Simulation summary

Measurements on Mg2InSbO6 (rhombohedral Mg3TeO6 type, R-3) find a density of 5.43 g/cm³ (X-ray density). At the DFT-r2SCAN level, Mg2InSbO6 (R3) shows a density of 5.65 g/cm³, a formation energy ΔEcp relative to the most competing phases of -3 meV per atom and an atomisation energy per atom of 4.79 eV/atom.
According to DFT-r2SCAN, the titanium iron antimonide TiFeSb (P4_2/mmc, tetragonal) has a density of 6.98 g/cm³, a formation energy ΔEcp relative to the most competing phases of 111 meV per atom, an atomisation energy per atom of 4.23 eV/atom and a total DOS at the Fermi energy of 0.56 per eV per atom.
According to DFT-r2SCAN, As1 Br3 Cl1 S4 Sb3 (P1, triclinic) has a density of 4.09 g/cm³, a formation energy ΔEcp relative to the most competing phases of 15 meV per atom and an atomisation energy per atom of 2.78 eV/atom.
According to DFT-r2SCAN, the radium titanium oxide Ra4TiO6 (C2/m, monoclinic) has a density of 8.28 g/cm³, a formation energy ΔEcp relative to the most competing phases of 45 meV per atom and an atomisation energy per atom of 5.42 eV/atom.
According to DFT-r2SCAN, the barium palladium selenide BaPd2Se3 (P2_12_12_1, orthorhombic) has a density of 6.05 g/cm³ and an atomisation energy per atom of 3.98 eV/atom.
According to DFT-r2SCAN, intermetallic CoNi (P4/nmm, tetragonal) has a density of 9.20 g/cm³, a formation energy ΔEcp relative to the most competing phases of 27 meV per atom, an atomisation energy per atom of 4.69 eV/atom and a total DOS at the Fermi energy of 0.83 per eV per atom.
According to DFT-r2SCAN, Bi7 I1 La8 O32 (P1, triclinic) (no spin) has a density of 7.44 g/cm³ and an atomisation energy per atom of 5.01 eV/atom.
At the DFT-r2SCAN level, chalcopyrite AgFeSe2 (I-42d, tetragonal) shows a density of 5.56 g/cm³, a formation energy ΔEcp relative to the most competing phases of 9 meV per atom and an atomisation energy per atom of 3.47 eV/atom.
At the DFT-r2SCAN level, intermetallic Ta4Ru3Pd2 (I4/mmm, tetragonal) shows a density of 14.37 g/cm³, a formation energy ΔEcp relative to the most competing phases of 100 meV per atom and a total DOS at the Fermi energy of 0.81 per eV per atom.
At the DFT-r2SCAN level, Tb2Ir3Si (P63/mmc) shows a density of 14.76 g/cm³, a formation energy ΔEcp relative to the most competing phases of 26 meV per atom and a total DOS at the Fermi energy of 0.55 per eV per atom.
According to DFT-r2SCAN, the barium zirconium phosphide BaZr5P6 (P-3m1, trigonal) has a density of 5.23 g/cm³, an atomisation energy per atom of 5.68 eV/atom and a total DOS at the Fermi energy of 0.352 per eV per atom.
According to DFT-HSE06, Ge1 Lu1 Si4 Th2 (Amm2, orthorhombic) has a density of 8.14 g/cm³ and a formation energy ΔEcp relative to the most competing phases of 52 meV per atom.
According to DFT-r2SCAN, Sc4 Se1 Te3 (Cmmm, orthorhombic) has a density of 5.49 g/cm³, a formation energy ΔEcp relative to the most competing phases of 73 meV per atom, an atomisation energy per atom of 4.58 eV/atom and a total DOS at the Fermi energy of 0.62 per eV per atom.
At the DFT-r2SCAN level, the nickel palladium boride Ni9Pd2B10 (C2/m, monoclinic) shows a density of 7.81 g/cm³, a formation energy ΔEcp relative to the most competing phases of 36 meV per atom, an atomisation energy per atom of 5.55 eV/atom and a total DOS at the Fermi energy of 0.29 per eV per atom.
According to DFT-r2SCAN, Ag8 Sb7 Te16 W1 (R-3m, rhombohedral) has a density of 7.31 g/cm³, a formation energy ΔEcp relative to the most competing phases of 72 meV per atom, an atomisation energy per atom of 2.70 eV/atom and a total DOS at the Fermi energy of 0.17 per eV per atom.
According to r2SCAN+rVV10, the actinium thorium oxide Ac2Th2O7 (Fd-3m, cubic) has a density of 8.87 g/cm³, a formation energy ΔEcp relative to the most competing phases of 64 meV per atom and an atomisation energy per atom of 7.58 eV/atom.
At the DFT-r2SCAN level, the gadolinium scandium oxide GdSc15O24 (R-3, rhombohedral) shows a density of 4.17 g/cm³, a formation energy ΔEcp relative to the most competing phases of 14 meV per atom and an atomisation energy per atom of 7.15 eV/atom.
At the DFT-r2SCAN level, Be2 La2 O7 Si1 (C2/c, monoclinic) shows a density of 5.25 g/cm³ and an atomisation energy per atom of 6.71 eV/atom.
According to DFT-PBEsol, intermetallic LaTa2Ru3 (P4/mmm, tetragonal) has a density of 12.73 g/cm³, a formation energy ΔEcp relative to the most competing phases of 13 meV per atom and a total DOS at the Fermi energy of 0.69 per eV per atom.
According to DFT-r2SCAN, the actinium phosphide AcP (R-3m, rhombohedral) has a density of 6.79 g/cm³, a formation energy ΔEcp relative to the most competing phases of 48 meV per atom and an atomisation energy per atom of 5.17 eV/atom.
At the DFT-r2SCAN level, Ba2 Cs2 Nb2 O10 Ti1 (Amm2, orthorhombic) shows a density of 5.83 g/cm³, a formation energy ΔEcp relative to the most competing phases of -1 meV per atom and an atomisation energy per atom of 6.03 eV/atom.
At the DFT-r2SCAN level, HeCaSc4Ru6As6 (R3m) (no spin) shows a density of 7.24 g/cm³, an atomisation energy per atom of 4.70 eV/atom and a total DOS at the Fermi energy of 0.563 per eV per atom.
As measured, KNO3 (Pnma) has a cohesive energy of 1804.1 kJ/mol, or 3.7396 eV per atom (enthalpy of atomisation at 298.15 K). As measured, KNO3 (niter, orthorhombic, Pnma) has a density of 2.1 g/cm³. According to r2SCAN+rVV10, KNO3 (R-3m) has a density of 2.24 g/cm³ and an atomisation energy per atom of 3.91 eV/atom.
When Ca2Sn (Pnma) is measured, the density is 3.47 g/cm³ (single crystal, 273 K). At the r2SCAN+rVV10 level, Ca2Sn (Pnma) shows a density of 3.51 g/cm³, a formation energy ΔEcp relative to the most competing phases of -65 meV per atom and an atomisation energy per atom of 3.40 eV/atom.